DFT results

[CCSD(T)//ωB97X-D3(BJ)] gas-phase ion-pair formation e⁻ + BMe2(NHMe) → BMe2⁺ + NHMe⁻ + e⁻ (remark: not checked against measurements): thermochemical reaction threshold ΔE(0 K) = 11.23 eV
[rev-vdW-DF2//r²SCAN+rVV10] bare Co(0001) slab, reaction MoCl5 → MoCl4* + Cl* at a full inhibitor layer of (dimethylamino)trimethylsilane (bound by SiMe3(NMe2) → SiC5H14N* + ½ H2; 2.0 per nm²), slab cell with a surface area of 1.47 nm² (remark: not checked against measurements; an unconfirmed saddle; the inhibitors move aside, over an unknown barrier): energy of the transition state with respect to the separated reactants = -3.69 eV, barrier height measured from the adsorbed state = 0.30 eV
[r²SCAN+rVV10] Ir(111), with a quarter layer of O in fcc hollows (2×2), etch step HBr(g) → Br (on 1 Ir) + H (on 1 O) (HBr splitting its H-Br bond, starting over Ir and O), 1.02 nm² cell (remark: not checked against measurements): energy of adsorption before the reaction step (negative if bound) = -0.76 eV, ΔE_rxn (separated reactants → product) = -1.45 eV
[r2SCAN] polar orthorhombic ZrO₂ (space group 29) with cation-site Lu at 18.8% and compensating O vacancies on 4.69% of the O sublattice, fully relaxed (zero stress), one Zr₂₆Lu₆O₆₁ SQS realization, single ferroelectric domain, Voigt axes 1 ∥ long lattice vector and 3 ∥ P counted from fluorite (remark: not checked against measurements; the polar phase is strongly distorted; functionals disagree widely): e33 = 0.28 C m⁻²
[CCSD(T)//ωB97X-D3(BJ)] gas-phase DEA reaction SO₂Br + e⁻ → SOBr⁻ + O (remark: not checked against measurements; a ground state's spin is unsure): thermochemical reaction threshold ΔE(0 K) = 1.63 eV
[r²SCAN+rVV10] initially bare Cu(111), after adsorbing 9.1 S per nm², removal of one surface atom as Cu(g), 0.66 nm² cell (remark: not checked against measurements; a rebuilt layer, which a real surface needn't reach; an upper bound): energy of removal at the most favourable site found, using surface ligands where any are needed = 4.25 eV
[r²SCAN+rVV10] 4-layer WS₂ with AbA CaC AbA BaB stacking, anion positions in capital letters, lowest atomic plane first (remark: not checked against measurements): V_2 − V_1 (mean electrostatic potential at each layer's atoms, layers numbered from the bottom) = 60.6 mV, charge transfer (CT) in electrons from lower layer 1 to upper layer 2 = -1.74 ×10¹² cm⁻², V_3 − V_2 (mean electrostatic potential at each layer's atoms, layers numbered from the bottom) = -54.9 mV, charge transfer (CT) in electrons from lower layer 2 to upper layer 3 = 1.72 ×10¹² cm⁻², V_4 − V_3 (mean electrostatic potential at each layer's atoms, layers numbered from the bottom) = -7.4 mV, charge transfer (CT) in electrons from lower layer 3 to upper layer 4 = 0.05 ×10¹² cm⁻²
[r²SCAN ΔSCF] In-Ga-Zn oxide (amorphous, 10:1:1 metal atomic ratio), O atom (neighbours In at 2.08 Å (which has 6 O), In at 2.12 Å (5 O), In at 2.17 Å (5 O)), pristine structure from quench run 4 (remark: not checked against measurements; a learned potential made the glass): O 1s XPS binding energy shift vs. the mean over O atoms in the defect-free film = -0.51 eV
[harmonic transition-state theory on rev-vdW-DF2] CoI* → Co* + I* on CoSi(100) (Co/Si termination) (remark: this method missed its lab check on barriers): base-10 logarithm of the forward reaction rate constant in s⁻¹ at 200 °C = 3.7, base-10 logarithm of the forward reaction rate constant in s⁻¹ at 300 °C = 5.2, base-10 logarithm of the forward reaction rate constant in s⁻¹ at 400 °C = 6.3, log10 of the reverse reaction rate per site in s⁻¹ at unit coverages and 300 °C = 11.7
[r²SCAN on HSE06 geometries] AlN (aluminum nitride), (V_Al–O_N) defect complex, charge +1, spin 3/2, about Cs symmetry, nucleus: N with 3 Al at 1.88 to 1.90 Å, with the most spin, mean of 3 alike (remark: a state with opposed spins is lower; the ground state is unsure): ¹⁴N nuclear quadrupole coupling constant = 5.59 MHz, spin density integrated over the atom's Voronoi cell = 0.832 electrons
[optB88-vdW//r²SCAN+rVV10] bare W(110) slab, reaction IiPr → C9H15N2* + H* (by C-H scission; IiPr = 1,3-diisopropylimidazol-2-ylidene), slab cell with a surface area of 1.13 nm² (remark: r2SCAN+rVV10 missed its lab check on barriers): barrier height measured from the adsorbed state = 0.59 eV, energy of the transition state with respect to the separated reactants = -2.79 eV
[ωB97X-D3(BJ)] gaseous InMe(OMe)2⁺, doublet, cation of: dimethoxo(methyl)indium: min. Hirshfeld spin population of one OCH3 group = 0.00, max. Hirshfeld spin population of one OCH3 group = 0.98
[LAK on r²SCAN geometries] a-InGaZnO₄ model prepared by cooling at 270 K/ps, Ga atom (bonded to 4 O at 1.83 to 1.90 Å), pristine structure from quench run 4 (remark: such values missed their lab check; a learned potential made the glass): C_Q(⁷¹Ga) = 11.9 MHz
[RPBE on rescaled r²SCAN geometries] Al [Fm-3m], free-standing 1.27 nm diameter [100] nanowire, 32 atoms per repeat: Fermi-level DOS per atom = 0.624 states/(eV atom)
[r2SCAN] In-Ga-Zn oxide (amorphous, 4:2:3 metal atomic ratio), In atom (bonded to 5 O; 3.88 Å from the defect) at an O vacancy holding one H (charge -1; as H on metal; the missing O was bonded to 1 In, 1 Ga and 1 Zn; nearest metals Ga at 1.4 Å, In at 1.8 Å, Zn at 2.2 Å, In at 3.2 Å and Zn at 3.3 Å) (remark: such values missed their lab check, which had only other elements; a learned potential made the glass; it may ionize in a larger cell; metals trap two of the electrons, and in HSE06 such forms are almost never as stable as charge +1; the sign means little, as η is near 1): ¹¹⁵In quadrupolar coupling constant C_Q = 213 MHz, EFG asymmetry parameter η = 0.97
[transition-state theory on optB88-vdW//r²SCAN+rVV10] amorphous HfO2 with 6.7 OH per nm², reaction OH* + triazole → C2H2N3* + H2O (triazole = 1,2,4-triazole), 1.19 nm² cell, gas at 10 Pa (remark: r2SCAN+rVV10 missed its lab check on sticking probabilities; a lower path may exist; one patch of a glass that a learned potential made): Arrhenius activation energy of the surface reaction starting from the adsorbed state at 250 °C = 0.62 eV, log10[k(250 °C)/s⁻¹] for the adsorbed precursor state reacting = 6.8, lg of the reactive collision probability at the surface at 250 °C = -0.1